Crystal & Symmetry & Method & Remark & Formation energy [eV/atom] \\
\hline
Cs2PtCl3I3 & R3m, No. 160 & r2SCAN & doubtful: it includes the strain energy of another functional's geometry & -1.30 \\
TiAl2 & Fm-3m & PBEsol & - & 0.28 \\
Ca2CoGe2O7 & P-421m & PBE+U & - & -2.48 \\
LaAl2C & P6222 & PBE & - & -0.02 \\
monoclinic Sc$_{5}$InN$_{6}$ & C2/m & PBEsol & - & -1.71 \\
CuIn2 & I4/mmm & PBE+D3(BJ) & - & 0.11 \\
orthorhombic TmCoP & Pnma & PBE & - & -1.05 \\
orthorhombic SnGe$_{3}$S$_{2}$Se$_{2}$ & Imm2 & PBE & - & -0.24 \\
monoclinic ZrTiI$_{8}$ & C2 & LDA & doubtful: it includes the strain energy of another functional's geometry & -1.24 \\
tetragonal PbTi$_{2}$ZrO$_{6}$ & I$\bar{4}$2m & MACE-MPA-0 (machine-learned potential) & - & -2.66 \\
PdMoTe4 & P-3m1 & rev-vdW-DF2 & - & -0.08 \\
tetragonal GeTiO$_{4}$ & I4$_{1}$md & PBE & - & -2.26 \\
tetragonal Sr$_{2}$NbTiO$_{6}$ & P4/mmm & WC & doubtful: it includes the strain energy of another functional's geometry & -3.27 \\
orthorhombic CuAlTe$_{2}$ & Amm2 & r2SCAN+rVV10 & doubtful: it includes the strain energy of another functional's geometry & -0.11 \\
tetragonal ScGaAl$_{2}$N$_{4}$ & P4mm & PET-OMat-S (machine-learned potential) & - & -1.06 \\
LiSrN & P42/mmc & PET-MAD-S 1.6 (machine-learned potential) & - & -0.65 \\